First-principles data

w-aluminium nitride, hafnium replacing aluminum next to hafnium replacing aluminum (HfAl–HfAl), charge -1, spin 1/2, about Cs symmetry, nucleus: N with 2 Al at 1.77 to 1.83 Å and 2 Hf at 2.09 Å, 2.09 Å from the atom with the most spin / HSE (remark: the sign means little, as η is near 1) / ¹⁴N nuclear quadrupole coupling constant -0.77 MHz / η_EFG 0.91